α-cristobalite SiO$_2$(101) slab bearing 4.9 single silanols (≡Si-OH) per square nanometer of surface, band of the C-C stretch of CH bonded to two C and Mg (mixed with the bend of CH bonded to two C and Mg; the higher in wavenumber of 2 such; 2 modes per cell) at the reacting site after the step O-SiMe3* + MgCp2 → O-Mg(C5H5)* + Si(C5H5)Me3 (earlier: SiMe3(NMe2) binds at O-H and loses NMe2 as HNMe2), slab model with a cell area of 1.6 nm²
functional: r2SCAN+rVV10
remark: such values missed their lab check in r2SCAN+rVV10; the product may have lower forms
intensity-weighted band centre (harmonic): 1375 cm⁻¹
harmonic vibrational frequency upon H-to-D isotopic substitution: 1345 cm⁻¹